Mg diffusion along the Σ3 (112)[1-10] symmetric tilt grain boundary in fcc Rh by DFT (r2SCAN) (remark: this method missed its lab check) -> migration energy of the Mg–vacancy pair on Rh sites along [1-10] 1.36 eV, migration energy of the Mg–vacancy pair on Rh sites along [11-1] 1.49 eV, Em(Mg_i) along [1-10], interstitial or interstitialcy 0.68 eV, Em(Mg_i) along [11-1], interstitial or interstitialcy 0.68 eV